crystal  space group  system  method  remark  B$_{0}$ [GPa]
ZrLa$_{2}$N$_{2}$Se$_{2}$  I4/mmm, #139  -  PET-OMat-S+D3(BJ) (machine-learned potential)  -  105
Na2GeMoN4  I-4  -  r2SCAN  -  81
Zn$_{5}$SeTe$_{4}$  I$\bar{4}$m2, #119  -  Stillinger-Weber (force field)  -  59
NiAg$_{2}$W$_{3}$  P4/mmm, #123  using the W$_{3}$Ir$_{2}$Ni cell parameters  PET-OMat-S (machine-learned potential)  -  270
HgPdF$_{6}$  R$\bar{3}$, #148  -  SevenNet-l3i5+D3(BJ) (machine-learned potential)  -  34
AlAuV$_{4}$B$_{2}$  P$\bar{6}$m2, #187  -  r2SCAN  -  174
Ga$_{2}$AlAs$_{2}$Bi  P3m1, #156  using the Ga$_{2}$AlAs$_{2}$Sb cell parameters  PET-OMAD-S (machine-learned potential)  -  62
Cu2In2SSe3  P1  -  PET-OMat-S+D3(BJ) (machine-learned potential)  -  63
ZnAg$_{2}$Ba$_{2}$O$_{2}$S$_{2}$  I4/mmm, #139  -  PBEsol  -  77
IrRbCs$_{2}$O$_{6}$  Fm$\bar{3}$m, #225  -  PBEsol  -  38
Mo$_{13}$Nb$_{3}$  Amm2, #38  -  MACE-MPA-0 (machine-learned potential)  -  296
In$_{3}$CuZr$_{4}$  P4/mmm, #123  -  r2SCAN  -  105
Mn$_{2}$SeTe  P3m1, #156  -  HSE06  not the ground state  45
ZrPdSi  Pnma  -  r2SCAN  -  172
Ga$_{3}$InAs$_{3}$Sb  P3m1, #156  -  r2SCAN  -  61
Bi3AlO  Pm-3m  -  r2SCAN  -  68
Ag$_{3}$Mo$_{5}$  C2/m, #12  -  EAM (force field)  -  186
RuRbO$_{3}$  R$\bar{3}$m, #166  -  SevenNet-l3i5 (machine-learned potential)  -  54
CoCd$_{6}$  R$\bar{3}$, #148  -  SevenNet-l3i5 (machine-learned potential)  -  62
Mg3HgAu2  P4/mmm  on the lattice of Mg3IrAu2  PET-OMat-S (machine-learned potential)  -  115
Zr$_{7}$Ti  Immm, #71  -  MACE-MPA-0 (machine-learned potential)  -  91
GaFeCo$_{2}$  Fm$\bar{3}$m, #225  -  PBEsol  -  216
Zn$_{2}$SiSe$_{4}$  Fd$\bar{3}$m, #227  using the Ni$_{2}$SiSe$_{4}$ cell parameters  PBEsol  -  126
Pd$_{2}$TiO$_{6}$  P$\bar{3}$1m, #162  -  PBEsol  -  223